Calculated properties

P21/c Hf0.5Zr0.5O2 with 3.12% of the cations replaced by Ba, charge-balanced by O vacancies at 1.56% site concentration, in-plane cell vectors of the polar phase's (111) plane scaled by +2% biaxial strain, own orientation of lowest energy, one special quasi-random Zr16Hf15BaO63 cell / DFT (PBEsol) (remark: not checked against measurements) / mean static permittivity (at fixed strain) 20.9 / static permittivity normal to the film (at fixed strain, with its long axis at about 55° to the film's normal, its twofold axis at about 55° to the film's normal and the normal within its obtuse angle) 21.9 / mean optical permittivity 5.28 / lowest principal static permittivity (at fixed strain) 17.4 / middle principal static permittivity (at fixed strain) 22.3 / highest principal static permittivity (at fixed strain) 22.9
amorphous In-Ga-Zn oxide (In:Ga:Zn = 1:1:2), Zn atom (neighbours O at 1.89, 1.89 and 1.98 Å; nearest metal Zn at 2.65 Å; 4.63 Å from the defect) at an O vacancy holding one H (charge 0; as H on metal; the missing O was bonded to 1 In, 1 Ga and 2 Zn; nearest metals Zn at 1.9 Å, Ga at 2.0 Å, In at 2.1 Å, Zn at 2.3 Å and Zn at 3.4 Å) / LAK on r2SCAN geometries (remark: not checked against measurements; a learned potential made the glass; it may ionize in a larger cell; the isotropic part lacks core polarization; this form is never the stable one in HSE06) / isotropic ⁶⁷Zn hyperfine coupling 69.6 MHz / principal ⁶⁷Zn hyperfine value (smallest in size) 61.7 MHz / principal ⁶⁷Zn hyperfine value (middle in size) 62.9 MHz / principal ⁶⁷Zn hyperfine value (largest in size) 84.3 MHz
adsorbed Au monomer on clean NiSi(010) (Miller indices referred to the Pnma cell with shortest edge b) / RPBE (remark: the same calculation in r2SCAN+rVV10 missed its lab check on metal adatoms; the thin slab distorts; the surface is metastable, as it has a lower form) / adsorption energy from the free atom (negative if bound) -2.997 eV
peroxide center from intrinsic hole trapping (q = +2) in amorphous indium-gallium-zinc oxide with a metal atom ratio of 1:3:2, localized within a few Å of an O site at the valence band maximum, originally coordinated by two Ga (1.84, 1.86 Å) and one Zn (1.97 Å), Fermi level at the CBM, referenced to the pristine film / DD-PBE0 (remark: a learned potential made the glass; not checked against measurements, and a related check on crystals missed; one site in one model) / formation energy (charge +2) 5.07 eV